Compound	Space group	Functional	Formation energy [eV/atom]
CdCl$_{4}$Mn	Fdd2, orthorhombic	r2SCAN+U+rVV10	-1.5